Task: estimate the DFT-LDA result for calcium and hafnium co-doped zinc blende AlN, 12.5 at.% Ca and 12.5 at.% Hf on the cation sublattice (relaxed lattice parameters and positions (zero stress), one Al₃₆Ca₆Hf₆N₄₈ SQS, no configurational averaging) (remark: not checked against measurements).
Answer: energy relative to the wurtzite-type (B4) structure 71.2 meV per formula unit

Task: estimate the r2SCAN-D4//ωB97X-D3(BJ) result for the gas-phase dissociative electron attachment e⁻ + Ru(PhEt)(cod) → Ru(cod)⁻ + PhEt (PhEt: ethylbenzene, cod: 1,5-cyclooctadiene) (remark: not checked against measurements).
Answer: 0 K thermochemical threshold energy 2.36 eV